Calculated properties

When D019 YMg3 is calculated with r²SCAN, the enthalpy of formation is -0.09 eV/atom. When triclinic BaAg4S3 in P1 is calculated with r2SCAN+rVV10, the calculated electronic band gap is 1.15 eV.